Computed values

TaNb2AlB8 (space group P6/mmm), S substituting for B (site 2 of 2), 1 in 32; DFT-HSE06; density of states N(E) averaged over approximately EF ± 0.4 eV 0.241 states/eV per atom
Ti4SnN2O (space group No. 38); DFT (LDA); density of states N(E) averaged over approximately EF ± 0.4 eV 0.524 states/eV per atom
Ti3ZnC2 MAX phase; DFT-HSE06; density of states N(E) averaged over approximately EF ± 0.4 eV 0.304 states/eV per atom
CaMg2Zn9 (space group No. 12), neutral vacant magnesium site (Va_{Mg}), 36-atom host supercell; DFT-HSE06; density of states N(E) averaged over approximately EF ± 0.4 eV 0.239 states/eV per atom
Y6Ge2As3Se (space group No. 2), neutral selenium on the germanium site (Se_{Ge}), 36-atom host supercell; DFT (LDA); density of states N(E) averaged over approximately EF ± 0.4 eV 0.289 states/eV per atom
Zr5Sn3N (space group No. 193), neutral vacant zirconium site (Va_{Zr}) (17-fold site), 36-atom host supercell; HISS; density of states N(E) averaged over approximately EF ± 0.4 eV 0.423 states/eV per atom
WReSn (space group No. 139); DFT-PBEsol (remark: doubtful); density of states N(E) averaged over approximately EF ± 0.4 eV 0.432 states/eV per atom
SrPtGa (space group P-6m2), Si substituting for Ga, 1 in 8; DFT-PBEsol; density of states N(E) averaged over approximately EF ± 0.4 eV 0.627 states/eV per atom